First-principles data

| crystal | symmetry | system | theory | remark | result |
|---|---|---|---|---|---|
| 5-layer MoSe2 film, AbA–CaC–BcB–CaC–AbA stacked from the bottom | - | sites labeled bottom to top, uppercase for anions and lowercase for cations | rev-vdW-DF2 with spin-orbit coupling | not checked against measurements | ΔV (electrostatic potential averaged over atomic sites, layer 2 − layer 1, counted from the bottom) 63.1 mV; ΔV (electrostatic potential averaged over atomic sites, layer 3 − layer 2, counted from the bottom) 52.7 mV; ΔV (electrostatic potential averaged over atomic sites, layer 4 − layer 3, counted from the bottom) -52.7 mV; ΔV (electrostatic potential averaged over atomic sites, layer 5 − layer 4, counted from the bottom) -63.1 mV |
| α-cristobalite SiO2(101) with 4.9 F per nm² | - | etch step (*O)2SiF2 + CF3(g) → (*O)SiF2• + *OCF3 (CF3• breaking the Si-O back bond, from the O side; once the site has reacted with 1 HF), 1.63 nm² cell | r2SCAN+rVV10 | not checked against measurements | pre-reaction adsorption energy (negative = favorable) -0.24 eV; reaction energy at the most favourable site found (product relative to separated reactants) 1.30 eV |
| Mn substituting for Ni at the Σ5 (210)[001] symmetric tilt grain boundary in CsCl-type NiAl | - | 2.73 solute atoms per nm² | LDA + Landauer transport | the same calculation in r2SCAN missed its lab check on pure metals' clean boundaries; what a magnetic solute adds depends strongly on the functional; may not be converged | additional specific resistance due to the solute 0.258 fΩ m²; areal resistance 1.03 fΩ m²; mean electron reflectance 51.4 %; conductance per area from the Landauer formula 0.4981 ×10¹⁵ S/m² |
| amorphous Ga-Zn oxide (Ga:Zn = 5:1) | - | O atom (neighbours Ga at 1.81 Å (which has 4 O), Zn at 1.90 Å (4 O), Zn at 1.97 Å (5 O); 2.46 Å from the defect) at an O vacancy with two H 3.8 and 4.0 Å away (charge +1; as unbonded H and H on metal; the missing O was bonded to 3 Ga; the metals nearest to the vacant site are Ga at 1.7 Å, Ga at 2.1 Å, Ga at 2.5 Å, Ga at 3.0 Å and Ga at 3.4 Å) | r²SCAN | a learned potential made the glass; this form is never the stable one in HSE06 | isotropic hyperfine interaction constant of the ¹⁷O nucleus -20.7 MHz; smallest-magnitude principal component of the oxygen-17 hyperfine interaction -10.0 MHz; intermediate-magnitude ¹⁷O A-tensor principal component -10.1 MHz; principal ¹⁷O hyperfine coupling constant of largest magnitude -42.1 MHz |
| an O vacancy near the interface of SiO2 on the polar faces of 4H-SiC | - | 2.6 Å into the amorphous SiO2 from interface 2, the C face, (000-1), of 4H-SiC against SiO2, total charge 0, reaction: Si-Si + H2O → Si-OH + H-Si | HSE | one path at one site in one model; an end point may not be fully relaxed; the reactants have a lower arrangement; not checked against measurements | EIS − E(site⁰) − E(H2O, gas) 0.16 eV |
| amorphous InGaZnO4 | - | Zn atom (bonded to 4 O; 2.45 Å from the defect) at an O vacancy (charge +2; the missing O was bonded to 1 In, 1 Ga and 2 Zn; nearest metals Zn at 1.9 Å, Ga at 2.0 Å, Zn at 2.4 Å, In at 2.5 Å and Ga at 3.2 Å) | r²SCAN | such values missed their lab check; a learned potential made the glass | zinc-67 quadrupolar coupling C_Q -27.5 MHz; EFG tensor asymmetry 0.87 |
| Si(111) surface with each topmost Si atom bonded to one Cl atom | - | etch step (*Si)3SiCl + NH3(g) → (*Si)3Si(NH2) + HCl(g) (NH3 replacing Cl), 1.15 nm² slab model | transition-state theory on r2SCAN+rVV10 | this method missed its lab check on barriers | base-10 logarithm of the reaction rate in s⁻¹ per unoccupied site, starting from the gaseous reactant at 1 Torr and 25 °C -12.4; base-10 logarithm of the reaction rate in s⁻¹ per unoccupied site, starting from the gaseous reactant at 1 Torr and 250 °C -6.5; base-10 logarithm of the reaction rate in s⁻¹ per unoccupied site, starting from the gaseous reactant at 1 Torr and 600 °C -3.3; log10 of the elementary-step rate constant in s⁻¹ from the adsorbed state at T = 25 °C -6.1 |
| B-doped Σ13 (320)[001] symmetric tilt GB in fcc Cu | - | interstitial solute, 4.34×10¹⁴ atoms/cm² | r²SCAN | - | nearest-neighbor B-Cu distance (shortest) 2.08 Å; B solute Bader net charge -0.35 e; dilation normal to the GB plane relative to the clean GB 0.15 Å |
| InAs | F-43m | under a constant hydrostatic pressure of 4 GPa, in tension along [100], other stresses relaxed, stress and strain counted from the hydrostatic state | r²SCAN | past the first instability in r2SCAN | ρv² of the slowest elastic wave at 22.5% elongation -0.1 GPa; ρv² of the slowest elastic wave at 25% elongation -1.1 GPa; ρv² of the slowest elastic wave at 27.5% elongation -1.8 GPa |
| single Mn adatom at a close-packed step of Al(100) | - | - | transition-state theory on PBEsol with r2SCAN+rVV10's prefactor | the same calculation in r2SCAN+rVV10 missed its lab check on barriers; the adatom is metastable, as it's lower once it enters or rearranges the surface; the prefactor is assumed, and may be tenfold off | step-edge exchange rate per path for adatom descent at 25 °C 7.2e+10 s⁻¹; step-edge exchange rate per path for adatom descent at 100 °C 1.7e+11 s⁻¹ |
| the aqueous cleavage of the Ti-O bond of TiF3-OTi(OH)3 (a cluster model of TiO2) by HF2⁻ | - | 3 further explicit waters, etchant at 1 mol/L, a path on which the metal first binds the new group | LC-ωPBE-D3(BJ)/SMD//B3LYP-D4 | this method missed its lab check; includes the metal's uptake of water; the metal may hold too few waters; forms with a further bridge, which can be much lower, were left out | complexation free energy at 25 °C (reactant complex minus separated reactants) -32.6 kJ/mol; free energy of TS1 (Ti–F formation with H transfer) relative to the isolated reactants at 25 °C -8.8 kJ/mol; relative Gibbs energy of intermediate 1 (bond intact, new group other than H2O on the metal center, 25 °C, separated reactants = 0) -57.9 kJ/mol; G_rel of the second TS (H transfer and Ti–F bond formation, 25 °C, zero at the isolated reactants) -21.9 kJ/mol; ΔG of the second intermediate vs. separated reactants (bond intact, new ligand other than H2O on the metal, 25 °C) -82.6 kJ/mol |
| KNbO3 with the perovskite structure | - | (110) film, biaxial ε∥ = -2%, SG Amm2, pc axes a ≤ b | LDA | not checked against measurements; the cell is polar, so this may be a frozen ferroelectric's response | ionic polarization calculated from formal charges 22.3 μC/cm2 |
| beta-gallium(III) oxide | - | carbon–hydrogen defect pair (C_O–H_i), O site, CN = 3 (Ga), d_avg = 1.91 Å, M = 1 μB (q = +2), 0 μB (q = +1), metastable at q = +1 | HISS | it has rearranged away from the named sites; one charge is never the lowest (negative U); the host also self-traps holes; such barriers missed their lab check, and real ones can be far lower | classical barrier for hole capture at charge state +1 (configuration-coordinate diagram) 0.36 eV; non-radiative hole-capture barrier by Marcus theory, starting from charge state +1 0.06 eV |
| sellaite (magnesium fluoride) | - | silver interstitial | G₀W₀@r2SCAN + r2SCAN relaxation energies | a lower state may be missing; less sure for a partly filled d or f shell; an unsure finite-size correction; the host's gap may be too narrow; the guest may have taken a host atom's site; not converged with the cell's size; not checked against measurements | ε(2+/+) − Ev 3.74 eV |
| the aqueous cleavage of the Si-Ge bond of SiH(GeH3)(SiH3)-GeH3 (a cluster model of SiGe) by OH⁻ | - | 3 further explicit waters, etchant at 1 mol/L, associative path | ωB97M-V/C-PCM//B3LYP-D4 | this method missed its lab check; no saddle was found, so a constrained structure stands in for it | ΔG_TS2 relative to the free reactants (Si-Ge breaking, T = 25 °C) 16.1 kJ/mol |
| GaN(0001), with OH on three in four of the top Ga atoms and H2O on the rest | - | reaction O-H* + Ti(NMe2)4 → O-Ti(NMe2)3* + HNMe2 (first ligand exchange), lateral cell area of 1.05 nm² | HSE06-D3(BJ)//r2SCAN+rVV10 | r2SCAN+rVV10 missed its lab check on barriers; a higher saddle may lie on the way; other bonds change too; the polar slab has an unscreened field; the saddle covers only a later part of the step; the saddle may be that of another motion | activation energy from the start of the reaction path 0.05 eV; ETS relative to separated reactants -0.97 eV |
| gas-phase ligand-exchange intermediate (reactants WH3F3 + AlH3, products WH4F2 + AlH2F) | - | on the singlet surface, new bonds made with the old ones still present | ωB97X-D3(BJ) | - | Al–F distance (bond formed in the reaction) 1.80 Å; Mayer bond index of the Al-F bond that the reaction creates 0.64 |
| bixbyite (Ia-3) In2O3 with a hydroxylated (111) face carrying bridging OH at an areal density of 3.4 nm⁻² | - | N atom (in H3N2; bonded to H and N, and to 2 In of the surface) of the adsorbed product of the step OH* + N2H4 → NHNH2* + H2O, coverage = 0.56/nm2 | r2SCAN+rVV10 | the product may have lower forms | N–H bond length 1.02 Å; N-N bond distance 1.46 Å; smallest r(N–In) to a substrate atom 2.35 Å; maximum N–In bond distance to the substrate 2.41 Å; height relative to the topmost heavy atom of the surface before adsorption 0.1 Å |
| reaction Al(CH3CH(CH2)CH3)3* → Al(CH3CH(CH2)CH3)2* + CH3CH(CH2)CH3* on Al/Sc-terminated Al3Sc(111) precovered with 5.4 I per nm² | - | lateral cell area: 2.03 nm² | rev-vdW-DF2 | this method missed its lab check on clean surfaces' barriers; the saddle has no imaginary mode on a rigid slab; it binds differently on the clean surface | transition-state energy relative to that on the clean surface, both referenced to the gas phase 1.42 eV |
| M-phase (P21/c) Hf0.5Zr0.5O2 (011) film with 8 layers of metal ions and vacuum on both sides | - | 38 Å² in-plane cell with alternate Hf and Zr layers, 3 O replaced by 3 × 2 F at each of the two surfaces | r2SCAN+rVV10 | the same calculation in HSE06 missed its lab check; the k-mesh can miss a band edge | ionisation energy I from bulk Ev (mean of top and bottom faces) 9.75 eV |
| orthorhombic Hf0.5Zr0.5O2(100) film on an amorphous Al2O3 substrate | - | Zr atom (bonded to 6 O at 2.01 to 2.24 Å; 2.4 Å from the defect's centre; 1.5 Å into the orthorhombic Hf0.5Zr0.5O2 from the interface) at an O vacancy (charge +2; at the interface) in a stack | PBEsol ΔSCF on HSE06 geometries | atoms' shifts narrowly missed their lab check; one small model of the interface; the alloy is an ordered stand-in | Zr 3d core-level binding-energy shift relative to the mean line inside the defect-free orthorhombic Hf0.5Zr0.5O2 0.22 eV; initial-state (ground-state) contribution to the Zr 3d CLS vs. the mean line in pristine orthorhombic Hf0.5Zr0.5O2 0.10 eV; final-state part of the Zr 3d CLS vs. the mean line in the interior of defect-free o-Hf0.5Zr0.5O2 0.12 eV |
| cobalt disilicide (CoSi2) | Fm-3m, No. 225 | isolated 2.97 nm thick (111) slab, 29 atomic planes, both surfaces truncated at the Si plane 1.53 Å above the next Si plane, current in the [10-1] direction at 300 K, site-projected within atomic spheres | r²SCAN | - | fraction of the ballistic conductance carried by surface states (more than 75% of their weight within 5 Å of the surface) 2 % |
| single Mn adatom on the Zn(0001) surface | - | - | transition-state theory on RPBE with r2SCAN+rVV10's prefactor | the same calculation in r2SCAN+rVV10 missed its lab check on barriers; the search for paths was incomplete; a saddle lies slightly off the traced path; functionals disagree on its spin; only a scale, as the barrier is under 3 kT | site-to-site jump frequency per path along the easiest direction at 250 °C 1.3e+11 s⁻¹; site-to-site jump frequency per path along the easiest direction at 400 °C 2.3e+11 s⁻¹ |
| zinc-blende indium phosphide | - | silicon–hydrogen defect pair (Si_In–H_i), ground-state configuration in each charge state | HSE | the pair may not be bound | relaxation volume for q = +2, EF at the VBM 0.4 Å³; trace of the relaxation volume tensor for q = +2, EF at the CBM 28.7 Å³; minimum dE_f/dε over defect orientations for biaxial tensile strain in the (001) plane, q = +2, EF at the VBM -28 meV/%; largest (most positive) strain derivative of the formation energy among defect orientations, (001) biaxial tension, charge state +2, Fermi level at the valence band maximum 12 meV/%; rate of change of the formation energy with uniaxial-stress tensile strain along [110], q = +2, Fermi energy at the valence band edge, lowest value over orientations -39 meV/%; max. dE_f/dε over orientations (uniaxial stress ∥ [110], tensile ε > 0, q = +2, EF = E_VBM) 11 meV/% |